Calculated properties

- polar Pca2₁ Hf0.5Zr0.5O2 containing Ca on 3.12% of cation sites together with compensating O-site vacancies on 1.56% of O sites, (001) layer strained biaxially by +2%, random alloy modelled by a single Zr16Hf15CaO63 SQS, no domain walls, long axis as 1 and polarization direction as 3, fluorite taken as the nonpolar reference: PBEsol (remark: not checked against measurements) elastic constant C44 77 GPa, elastic constant C55 63 GPa, elastic constant C66 94 GPa
- rocksalt NTi (space group Fm-3m), Cd dopant on a Ti site: RPBE (remark: not checked against measurements) isotropic elastic dipole (positive for lattice expansion) 12.5 eV
- amorphous SiO2 with 4.1 OH per nm², reaction Ru(PhEt)(Et-chd) → Ru(PhEt)* + Et-chd (Ru(PhEt)(Et-chd) = (1-ethyl-1,4-cyclohexadiene)(ethylbenzene)ruthenium) at a full inhibitor layer of bis(dimethylamino)dimethylsilane (bound by SiMe2(NMe2)2 + H* → SiC4H12N* + C2H7N; 2.1 per nm²), less one molecule per cell,, 1.45 nm² cell, gas at 10 Pa: transition-state theory on optB88-vdW//r2SCAN+rVV10 (remark: not checked against measurements; from a constrained structure, not a true saddle; one patch of a glass that a learned potential made; other bonds change too; the constraint may raise the top; the products lie above the transition state; the reference layer relaxed to a lower form; the slab has a lower form; with estimated vibrations) log10 of the net rate per site in s⁻¹ at 150 °C, ignoring competing reactions -23.2, log10 of the net rate per site in s⁻¹ at 250 °C, ignoring competing reactions -18.6, log10 of the net rate per site in s⁻¹ at 350 °C, ignoring competing reactions -15.9
- addition reaction VOCl3 + SiH4 → V(SiH3)(OH)Cl3 in the gas phase: transition-state theory with Eckart tunneling on CCSD(T)//ωB97X-D3(BJ) (remark: not checked against measurements; a large T1 diagnostic; may be far slower at low pressure; its basis overbinds saddles with such heavy atoms, so the barrier is probably too low) log10 of the bimolecular rate constant in cm³/(molecule·s) at 100 °C (high-pressure limit) -36.4, log10 of the bimolecular rate constant in cm³/(molecule·s) at 200 °C (high-pressure limit) -31.7, log10 of the bimolecular rate constant in cm³/(molecule·s) at 300 °C (high-pressure limit) -28.5, log10 of the bimolecular rate constant in cm³/(molecule·s) at 400 °C (high-pressure limit) -26.2
- dissociation of SiH2OC(CH3)(CHC(CH3)(O))* into SiHOC(CH3)(CHC(CH3)(O))* and H* on Ru/Si-terminated RuSi(110) (CsCl structure): r2SCAN+rVV10//rev-vdW-DF2 (remark: not checked against measurements) ΔE_r (each adsorbed species calculated separately) 0.21 eV
- SiN(CH3)2* + H* → Si* + HN(CH3)2* on Ni2Si(100) (δ phase, Ni termination, cell axes b < a < c): RPBE//rev-vdW-DF2 E_a relative to separately adsorbed reactants 1.76 eV
- m-HfO2(001) on a-SiO2, Si atom (bonded to 4 O at 1.62 to 1.65 Å; 4.6 Å from the defect's centre; 0.6 Å into the amorphous SiO2 from the interface) at interstitial H (charge +1; 1.5 Å into the amorphous SiO2 from the interface) in a stack: PBEsol ΔSCF on HSE06 geometries (remark: atoms' shifts narrowly missed their lab check; one small model of the interface; the frozen core made Si's shifts 12% too large in test molecules) Si 2p core-level shift relative to the same atom in the defect-free structure 0.21 eV, Si 2p ΔBE, initial-state part (with defect minus without, same atom) 0.21 eV, final-state contribution to the Si 2p core-level shift relative to the same atom without the defect 0.00 eV
- low-density a-InGaZnO4 (ρ = 4.75 g/cm³), In atom (neighbours O at 2.04, 2.05, 2.12, 2.22 and 2.30 Å; nearest metal Ga at 2.89 Å; 3.99 Å from the defect) at an O vacancy holding one H (charge 0; as H on metal; the missing O was bonded to 2 In and 1 Ga; nearest metals Ga at 1.8 Å, In at 2.0 Å, In at 3.0 Å, Zn at 3.1 Å and In at 3.8 Å): r2SCAN (remark: not checked against measurements; a learned potential made the glass; this method's Ga and In couplings were 30 to 70% too small in two measured radicals; the isotropic part lacks core polarization; this form is never the stable one in HSE06) ¹¹⁵In Fermi contact hyperfine coupling -23.7 MHz, ¹¹⁵In hyperfine coupling tensor principal component (smallest in magnitude) -22.0 MHz, middle eigenvalue of the In-115 hyperfine matrix (ordered by magnitude) -24.2 MHz, strongest principal hyperfine coupling to the indium-115 nucleus -24.9 MHz
- isolated Mo adatom on Rh(110): transition-state theory on RPBE with PBEsol's prefactor (remark: the same calculation in r2SCAN+rVV10 missed its lab check on barriers; the adatom is metastable, as it's lower once it enters or rearranges the surface; the prefactor is assumed, and may be tenfold off) exchange rate per path with a surface atom at 25 °C 2.4e+06 s⁻¹, exchange rate per path with a surface atom at 100 °C 3.7e+07 s⁻¹, exchange rate per path with a surface atom at 250 °C 8.4e+08 s⁻¹, exchange rate per path with a surface atom at 400 °C 4.8e+09 s⁻¹
- baddeleyite-type HfO2, In dopant on a Hf site, charge state +1, total spin 1, approximate point group C1: r2SCAN on HSE06 geometries (remark: a lower, rearranged state exists) total spin population on the Hf atoms -0.07 electrons, total spin population on the In atoms 0.00 electrons, total spin population on the O atoms 2.08 electrons
- gas-phase abstraction Hf(N(CH3)2)4 + H → Hf(CH3NCH2)(N(CH3)2)3 + H2: ωB97X-D3(BJ) ΔS‡(298 K, 1 bar) relative to separated reactants on the doublet surface -86.1 J/(mol K), zero-point energy of the doublet transition state relative to the separated reactants -5.3 kJ mol⁻¹
- an adlayer of OH on Si-terminated MnP-type RhSi(011) (axes b < a < c), 1.58 nm² cell: rev-vdW-DF2 (remark: the surface itself rearranges; at best metastable in rev-vdW-DF2; lies above a mixture of thinner and denser layers in rev-vdW-DF2) work function at an adsorbate density of 13.3 nm⁻² 5.11 eV, mean net charge per adsorbate from Bader analysis, coverage 13.3 per nm² -0.73 e
- H/Si(100)-(2×1) at one H per dimer atom, reaction Si-H* + HfCp(NMe2)3 → Si-Hf(C5H5)(NMe2)2* + HNMe2 (HfCp(NMe2)3 = (cyclopentadienyl)tris(dimethylamido)hafnium), surface cell area 1.18 nm²: HSE06-D3(BJ)//r2SCAN+rVV10 (remark: r2SCAN+rVV10 missed its lab check on barriers) energy barrier with respect to the adsorbed state 0.53 eV, saddle-point energy relative to the isolated reactants -0.28 eV
- formation of the AsH⁺/Br⁻ ion pair in electron collisions with free AsHBr molecules: PBE0-D3(BJ)//ωB97X-D3(BJ) (remark: not checked against measurements) 0 K thermochemical threshold energy 9.06 eV
- ordered Hf0.5Zr0.5O2 (space group P-1), In dopant on a Hf site, atomically ordered alloy: HSE06 (remark: the host's gap may be too narrow; not checked against measurements) (+2/+1) thermodynamic transition level above the valence band edge 0.58 eV, (+2/+1) thermodynamic transition level below the conduction band edge 4.87 eV, (+1/−1) thermodynamic transition level above the valence band edge 0.90 eV, (+1/−1) thermodynamic transition level below the conduction band edge 4.55 eV
- AlIr (space group Pm-3m), isolated 0.75 nm thick (100) slab, 5-atomic-layer slab, Al termination on both surfaces, 300 K, current ∥ [010]: PBEsol on rescaled r2SCAN geometries (remark: not checked against measurements) ballistic-limit G/W 5.56 G₀/nm, ballistic conductance per unit area 0.576 ×10¹⁵ S/m², ratio of ballistic conductance per cross-sectional area to that of the bulk 1.68, bulk-normalized conductivity (CRTA, same τ as bulk) 0.932, ballistic conductance fraction max(G↑, G↓)/(G↑ + G↓) 50 %